{"compound": "wurtzite-structure AlN with 25% of its cation sites occupied by Sc", "system": "(0001) film, 0% biaxial strain, one Al36Sc12N48 SQS, lowest-barrier unconstrained switching path found, 48 f.u.", "method": "r2SCAN+rVV10", "volume per cation site (at the transition state) [Å³]": 22.59, "c/a ratio (at the transition state)": 1.563, "calculated band gap (at the transition state) [eV]": 3.31}